First-principles data

We ran r²SCAN+rVV10 on spinel mercury chromium sulfide (remark: with HSE06's ε∞) and found that its highest phonon at Γ with LO-TO splitting is 389 cm⁻¹. We ran r²SCAN+U, harmonic on MnWO4 [P2/c] (remark: with Born charges and ε∞ in PBEsol+U) and found that its highest phonon at Γ with LO-TO splitting is 882 cm⁻¹. When fluorite zirconium dioxide is calculated with RPBE, the highest phonon at Γ with LO-TO splitting is 621 cm⁻¹ and the LO phonon at Γ is 621 cm⁻¹. As measured, it has a zone-centre LO phonon of 680 cm⁻¹ (fluorite). When perovskite potassium magnesium fluoride [#221] is calculated with revPBE+D3, the highest phonon at Γ with LO-TO splitting is 532 cm⁻¹. We ran HSE06+D3 on cubic aluminum arsenide and found that its highest phonon at Γ with LO-TO splitting is 417 cm⁻¹ and its LO phonon at Γ is 417 cm⁻¹. Experiment gives AlAs (F-43m) a zone-centre LO phonon of 402 cm⁻¹ (300 K). When rock-salt sodium chloride is calculated with r²SCANh, the highest phonon at Γ with LO-TO splitting is 263 cm⁻¹ and the LO phonon at Γ is 263 cm⁻¹. In experiments on it, the zone-centre LO phonon is 265 cm⁻¹. When bismuthinite (bismuth(III) sulfide) is calculated with PBE+D3, the highest phonon at Γ with LO-TO splitting is 291 cm⁻¹. When Li2GeO3 [Cmc21] is calculated with BLYP, the highest phonon at Γ with LO-TO splitting is 835 cm⁻¹. We ran BLYP on zincochromite (zinc chromite) and found that its highest phonon at Γ with LO-TO splitting is 630 cm⁻¹. When chalcopyrite zinc germanium phosphide is calculated with B3LYP, the highest phonon at Γ with LO-TO splitting is 389 cm⁻¹. We ran r2SCAN on scheelite-type calcium tungstate and found that its highest phonon at Γ with LO-TO splitting is 925 cm⁻¹. We ran PBE0 on Nb2AlC MAX phase [#194] (remark: the same as without the splitting, since it is a metal in PBE0) and found that its highest phonon at Γ with LO-TO splitting is 669 cm⁻¹. When T′-phase neodymium cuprate is calculated with optB86b-vdW (remark: the same as without the splitting, since it is a metal in optB86b-vdW), the highest phonon at Γ with LO-TO splitting is 506 cm⁻¹. When hcp Mg [P63/mmc] is calculated with LAK (remark: the same as without the splitting, since it has no polar mode), the highest phonon at Γ with LO-TO splitting is 261 cm⁻¹. We ran RPBE on hexagonal copper monosulfide (remark: the same as without the splitting, since it is a metal in RPBE) and found that its highest phonon at Γ with LO-TO splitting is 418 cm⁻¹. When wurtzite CdS [P63mc] is calculated with r2SCAN, the highest phonon at Γ with LO-TO splitting is 295 cm⁻¹. Experimentally, it has a zone-centre LO phonon of 304 cm⁻¹ (wurtzite). When diamond-cubic germanium [#227] is calculated with revPBE (remark: the same as without the splitting, since it has no polar mode), the highest phonon at Γ with LO-TO splitting is 268 cm⁻¹. Experiment gives Ge (Fd-3m) a zone-centre LO phonon of 301 cm⁻¹ (300 K). When Ti2InC [P63/mmc] is calculated with rev-vdW-DF2 (remark: the same as without the splitting, since it is a metal in rev-vdW-DF2), the highest phonon at Γ with LO-TO splitting is 635 cm⁻¹. When pyrochlore neodymium zirconate is calculated with r²SCAN+D3, the highest phonon at Γ with LO-TO splitting is 758 cm⁻¹. We ran B3LYP on YVO4 [I41/amd] and found that its highest phonon at Γ with LO-TO splitting is 966 cm⁻¹. We ran r²SCAN+U, with HSE06's ε∞ on rock-salt cobalt(II) oxide and found that its highest phonon at Γ with LO-TO splitting is 580 cm⁻¹ and its LO phonon at Γ is 580 cm⁻¹. In experiments on it, the zone-centre LO phonon is 520 cm⁻¹ (rock-salt, neutron scattering). We ran PBE0 on potassium lead chloride [#14] (remark: it relaxed far from the starting structure) and found that its highest phonon at Γ with LO-TO splitting is 228 cm⁻¹. We ran PBEsol on pyrochlore lanthanum hafnate [#227] and found that its highest phonon at Γ with LO-TO splitting is 747 cm⁻¹. When monoclinic cupric oxide is calculated with r²SCAN+rVV10 (remark: with HSE06's ε∞), the highest phonon at Γ with LO-TO splitting is 655 cm⁻¹.